Simulation summary

Cr3Pt2Au3 (Cmmm)
functional: PET-OMat-S (machine-learned potential)
remark: not the ground state
V/N: 16.2 Å^3/atom

NaBC (P-6m2)
functional: HSEsol
V/N: 9.3 Å^3/atom

ordered Rb₀.₅Na₂.₅As (Immm)
functional: HSE06
V/N: 32.0 Å^3/atom

ScAsS₄ (P1̄)
functional: rev-vdW-DF2
V/N: 22.4 Å^3/atom

vanadium gallium oxide (VGaO₃) (P6₃/mmc)
functional: SevenNet-0 (machine-learned potential)
V/N: 10.9 Å^3/atom

Be₄ZnCd₃S₂Te₆ (Fmm2)
functional: GGA-PBEsol
V/N: 24.7 Å^3/atom

MgYScPd₃ intermetallic (I4/mmm)
functional: r²SCAN+D3(BJ)
V/N: 18.1 Å^3/atom

NbMo3Cu2Al6 (P3m1)
functional: GGA-PBEsol
V/N: 14.1 Å^3/atom

CdSc₂In intermetallic (C2/m)
functional: r²SCAN
V/N: 22.1 Å^3/atom

strontium copper scandium nitride (SrCuScN) (P4/nmm)
functional: GGA-PBEsol
V/N: 19.1 Å^3/atom

CaPtAl4 (Cmcm)
functional: GGA-PBEsol
V/N: 18.5 Å^3/atom

strontium magnesium selenide (SrMgSe₂) (R3̄m)
functional: r²SCAN+SOC
V/N: 25.4 Å^3/atom

NbW₅Mo₄ intermetallic (P4/mmm)
functional: r²SCAN
V/N: 16.0 Å^3/atom

Hf₂TiGa₂ intermetallic (P4/mbm)
functional: r²SCAN
V/N: 18.4 Å^3/atom

Rb₃KZn₂Pb₂ intermetallic (Pm)
functional: HSE06
V/N: 40.7 Å^3/atom

NbPtAu (Cmcm)
functional: r²SCAN
V/N: 16.5 Å^3/atom